Computed values

1. Ba₂CaZn₃O₃S₃ (R3, rhombohedral): LC-ωPBE volume 19.6 Å³ per atom